Computed values

formula	space group	case	theory	result
Ir-Ag-Cu compound IrAgCu₃	Cm	+1.2% isotropic strain within the (001) plane	SOGGA11	N(E) within ~0.2 eV of E_F 0.589 states/eV per atom; strain energy per atom 3.409 meV per atom; average in-plane stress (σ_xx + σ_yy)/2 (tensile > 0) 3.715 GPa
In₂SnSTe₂	P3m1	keeping the In₂GeSTe₂ lattice	r2SCAN	N(E) within ~0.2 eV of E_F 0.423 states/eV per atom
calcium iron silicide CaFe₂Si₂	I4/mmm	uniaxial strain ∥ [100]: +1%	r2SCAN	N(E) within ~0.2 eV of E_F 0.444 states/eV per atom; spin polarisation near the Fermi level 38.20 %; highest spin magnetic moment among all atomic sites 2.279 Bohr magnetons; strain energy per atom 0.342 meV per atom; uniaxial stress (+ tensile, − compressive) 0.708 GPa
nickel selenide Ni₂Se	Cmcm	-	r2SCAN	N(E) within ~0.2 eV of E_F 1.042 states/eV per atom
magnesium palladium arsenide MgPd₂As	Fm3̄m	-	r2SCAN-L	N(E) within ~0.2 eV of E_F 0.412 states/eV per atom; average Fermi velocity 5.530 10⁵ m/s
titanium silver selenide TiAg₃Se₄	P4̄3m	-	SCAN	N(E) within ~0.2 eV of E_F 0.669 states/eV per atom
Au₂Ge₂BiSb	Pm	uniaxial strain ∥ [001]: +1%	PBEsol	N(E) within ~0.2 eV of E_F 0.444 states/eV per atom
manganese rhodium telluride MnRhTe	F4̄3m	-	HSE06	N(E) within ~0.2 eV of E_F 0.358 states/eV per atom; spin polarisation near the Fermi level 50.77 %; isotropic shear modulus μ (Hill approximation) 30.85 GPa; Hill Young's modulus E_H 84.90 GPa; C11 148.4 GPa; C12 97.13 GPa
Nb2Mo3	R-3m	at 4 GPa	r2SCAN+D3(BJ)	N(E) within ~0.2 eV of E_F 0.534 states/eV per atom
Mg-Hf-Pt-Zn compound MgHfPtZn	F4̄3m	-0.75% isotropic strain within the (001) plane	HSE06	N(E) within ~0.2 eV of E_F 0.357 states/eV per atom; average Fermi velocity 5.028 10⁵ m/s; strain energy per atom 0.730 meV per atom; average in-plane stress (σ_xx + σ_yy)/2 (tensile > 0) -0.917 GPa
CoNi2	I4/mmm	-1% biaxial strain in the (001) plane	r2SCAN	N(E) within ~0.2 eV of E_F 0.809 states/eV per atom; average Fermi velocity 4.018 10⁵ m/s; spin polarisation near the Fermi level -64.16 %; highest spin magnetic moment among all atomic sites 1.973 Bohr magnetons; strain energy per atom 2.146 meV per atom; average in-plane stress (σ_xx + σ_yy)/2 (tensile > 0) -3.431 GPa
Ir3In	Pm-3m	on the lattice of Pt3In	r2SCAN	N(E) within ~0.2 eV of E_F 1.038 states/eV per atom